Simulation summary

LaCu2Ni3 (P6/mmm) was studied in LDA, where its wavenumber of the lowest-lying optical phonon at the Brillouin zone centre (negative if imaginary) equals 51.58 1/cm.

NbRu3 (P63/mmc) was studied in HSE06, where its wavenumber of the lowest-lying optical phonon at the Brillouin zone centre (negative if imaginary) equals -51.89 1/cm.

ordered In0.75Al0.25P0.25As0.75 (R3m) ([1-100] axis strained uniaxially by +3%) was studied in HISS, where its wavenumber of the lowest-lying optical phonon at the Brillouin zone centre (negative if imaginary) equals 42.05 1/cm.

ordered In0.75Al0.25As0.25Sb0.75 (P3m1) was studied in PET-OMAD-S (machine-learned potential), where its wavenumber of the lowest-lying optical phonon at the Brillouin zone centre (negative if imaginary) equals 29.92 1/cm.